First-principles data

H₂* → 2 H* on Ru(10-15) with 1.8 nm⁻² of preadsorbed 2,4-dimethylpentadienyl, 1.69 nm² cell, dmpd: 2,4-dimethylpentadienyl by harmonic transition-state theory on RPBE//rev-vdW-DF2 → log10 kb (s⁻¹ per site, unit coverages) at 300 °C 6.1
BI* dissociation to B* and I* on the Mo(111) surface by harmonic transition-state theory on optB88-vdW//rev-vdW-DF2 (remark: the same calculation in rev-vdW-DF2 missed its lab check on barriers; no saddle, as the path falls straight to the products; a reactant or product has no intact minimum) → log10 kb (s⁻¹ per site, unit coverages) at 300 °C -35.5
the reaction Cu(CH3N(CH2)CH2CH(CH3)O)(dmap)* → Cu(dmap)* + CH3N(CH2)CH2CH(CH3)O* on Al/Cu-terminated θ-CuAl2(101), dmap: 1-dimethylamino-2-propoxide by harmonic transition-state theory on rev-vdW-DF2 (remark: this method missed its lab check on barriers; the surface itself rearranges; no saddle was found on the path) → log10 kb (s⁻¹ per site, unit coverages) at 300 °C 2.9
the reaction SiICH2CHCH2* → SiCH2CHCH2* + I* on Co/Si-terminated CoSi2(110) by harmonic transition-state theory on optB88-vdW//rev-vdW-DF2 (remark: the same calculation in rev-vdW-DF2 missed its lab check on barriers) → log10 kb (s⁻¹ per site, unit coverages) at 300 °C 7.4
reaction H2* + I* → HI* + H* on Al-terminated Al3Ti(110) precovered with 6.4 I per nm², 1.4 nm² surface supercell by harmonic transition-state theory on r²SCAN+rVV10//rev-vdW-DF2 (remark: the same calculation in rev-vdW-DF2 missed its lab check on clean surfaces' barriers; the layer has a lower arrangement that the search missed; the surface itself rearranges; may be too fast, as any rise to the separated fragments isn't counted; a reactant or product has no intact minimum) → log10 kb (s⁻¹ per site, unit coverages) at 300 °C 3.9
reaction HfCpCl3* + SiCl3* → HfCpCl2* + SiCl4* on Si-terminated HfSi(210) (axes b < c < a) by harmonic transition-state theory on r²SCAN+rVV10//rev-vdW-DF2 (remark: the same calculation in rev-vdW-DF2 missed its lab check on barriers; a lower minimum than the products' lies just after the saddle) → log10 kb (s⁻¹ per site, unit coverages) at 300 °C 13.1
Zn(C₂H₅)₂* + WOF₄* → Zn(C₂H₅)₂F* + WOF₃* on W(110) by harmonic transition-state theory on rev-vdW-DF2 (remark: this method missed its lab check on barriers; an adsorbate has partly split; only an estimate, as no saddle converged; further bonds break past the saddle) → log10 kb (s⁻¹ per site, unit coverages) at 300 °C -11.8
cleavage of adsorbed SiH₂Cl₂ to adsorbed SiHCl₂ plus adsorbed H on Ru/Si-terminated CsCl-type RuSi(110) precovered to 2.1 tmm per nm², 0.97 nm² cell, tmm: trimethylenemethane by harmonic transition-state theory on rev-vdW-DF2 (remark: this method missed its lab check on clean surfaces' barriers; the surface itself rearranges; the layer rearranges into a higher form than its reference, and a lower one may exist) → log10 kb (s⁻¹ per site, unit coverages) at 300 °C 6.0, log10 of the reactive sticking coefficient at 300 °C, neglecting site blocking by the layer 0.0
elementary step RhCl(CO)₂* + H* → Rh(CO)₂* + HCl* on Rh(111) by harmonic transition-state theory on rev-vdW-DF2 (remark: this method missed its lab check on barriers; a ligand is bound by another atom than usual; no saddle, and the path may rise further) → log10 kb (s⁻¹ per site, unit coverages) at 300 °C 10.6
the reaction H2* → 2 H* on Ir(211) precovered with 2.2 acac per nm², 1.82 nm² cell, acac: acetylacetonate by harmonic transition-state theory on optB88-vdW//rev-vdW-DF2 (remark: the same calculation in rev-vdW-DF2 missed its lab check on clean surfaces' barriers; the saddle is mainly another motion than the bond's breaking) → log10 kb (s⁻¹ per site, unit coverages) at 300 °C 5.8, log10 of the reactive sticking coefficient at 300 °C, neglecting site blocking by the layer -2.3
the reaction Si2H6* → 2 SiH3* on Ni/Si-terminated NiSi(111) precovered with 1.3 iPr-amd per nm², 1.54 nm² cell, iPr-amd: N,N'-diisopropylacetamidinate by harmonic transition-state theory on optB88-vdW//rev-vdW-DF2 (remark: the same calculation in rev-vdW-DF2 missed its lab check on clean surfaces' barriers) → log10 kb (s⁻¹ per site, unit coverages) at 300 °C -5.0
reaction Al(Me-amd)I* → AlI* + Me-amd* on Al-terminated NiAl(100), Me-amd: N,N'-dimethylacetamidinate by harmonic transition-state theory on rev-vdW-DF2 (remark: this method missed its lab check on barriers; a lower minimum than the products' lies just after the saddle) → log10 kb (s⁻¹ per site, unit coverages) at 300 °C 6.3
the reaction SiH2Cl2* → SiH2Cl* + Cl* on Ni-terminated δ-Ni2Si(100) (axes b < a < c) precovered with 5.7 Cl per nm², 1.05 nm² cell by harmonic transition-state theory on rev-vdW-DF2 (remark: this method missed its lab check on clean surfaces' barriers; the barrier may be too high, as the path starts above the reactants' lowest state) → log10 kb (s⁻¹ per site, unit coverages) at 300 °C 4.5, log10 of the reactive sticking coefficient at 300 °C, neglecting site blocking by the layer -0.2
the reaction TaCl5* → TaCl4* + Cl* on Al-terminated Al3Ta(110) precovered with 4.3 I per nm², 1.4 nm² cell by harmonic transition-state theory on r²SCAN+rVV10//rev-vdW-DF2 (remark: the same calculation in rev-vdW-DF2 missed its lab check on clean surfaces' barriers; the layer rearranges into a higher form than its reference, and a lower one may exist; an adsorbed state may be short-lived) → log10 kb (s⁻¹ per site, unit coverages) at 300 °C 5.2
formation of SiI₃* and an adsorbed chlorine atom from SiClI₃* on silicon-terminated C49-type TiSi₂(021) (Miller indices for a < c < b) by harmonic transition-state theory on RPBE//rev-vdW-DF2 (remark: the surface itself rearranges; an adsorbate has partly split; the path may rise further; only an estimate, as no saddle converged; further bonds break past the saddle) → log10 kb (s⁻¹ per site, unit coverages) at 300 °C 2.7
reaction Zr(C2H5)CpCl2* + H* → ZrCpCl2* + C2H6* on Al-terminated D023-ZrAl3(110) by harmonic transition-state theory on r²SCAN+rVV10//rev-vdW-DF2 (remark: the same calculation in rev-vdW-DF2 missed its lab check on barriers; the barrier may be far too high, as the path may not begin at the reactant's lowest pose; the path may not begin at the reactant's pose) → log10 kb (s⁻¹ per site, unit coverages) at 300 °C -1.4
Mo–Br bond cleavage (MoBr* → Mo* + Br*) on the Si termination of hexagonal MoSi₂(10-11) by harmonic transition-state theory on r²SCAN+rVV10//rev-vdW-DF2 (remark: the same calculation in rev-vdW-DF2 missed its lab check on barriers; the surface itself rearranges; no saddle, and the path may rise further) → log10 kb (s⁻¹ per site, unit coverages) at 300 °C 13.1
surface reaction MoBr₄_ads + Si_ads → MoBr₃_ads + SiBr_ads on Si-terminated Mo₅Si₃(110) by harmonic transition-state theory on r²SCAN+rVV10//rev-vdW-DF2 (remark: the same calculation in rev-vdW-DF2 missed its lab check on barriers; only an estimate, as no saddle converged) → log10 kb (s⁻¹ per site, unit coverages) at 300 °C -4.5
decomposition of adsorbed N(CH₃)₂ to adsorbed CH₃NCH₂ and adsorbed H on silicon-terminated NbSi₂(10-12) with 13.7 preadsorbed silicon atoms per square nanometer, 1.53 nm² surface supercell by harmonic transition-state theory on rev-vdW-DF2 (remark: this method missed its lab check on clean surfaces' barriers; the surface itself rearranges; the layer rearranges into a lower form than its reference; the layer has a lower arrangement that the search missed) → log10 kb (s⁻¹ per site, unit coverages) at 300 °C 2.5
Al(C₂H₅)₃F* + RuF₄* → Al(C₂H₅)₂F* + Ru(C₂H₅)F₄* on RuAl(110) (Al/Ru termination) by harmonic transition-state theory on optB88-vdW//rev-vdW-DF2 (remark: the same calculation in rev-vdW-DF2 missed its lab check on barriers; the barrier may be far too high, as the path may not begin at the reactant's lowest pose; the path's real top is probably higher; only an estimate, as no saddle converged; further bonds break past the saddle) → log10 kb (s⁻¹ per site, unit coverages) at 300 °C -5.8